{"formula": "monoclinic B₄C", "sg": "Cm", "xc": "DD-RSH-CAM", "theoretical bandgap energy [eV]": 4.0, "measured": "B4C (rhombohedral, R-3m): band gap = 2.1 eV (298 K, listed as direct)"}
{"formula": "tetragonal K₃NbO₄", "sg": "I4̄2m", "xc": "HSE06", "theoretical bandgap energy [eV]": 5.1}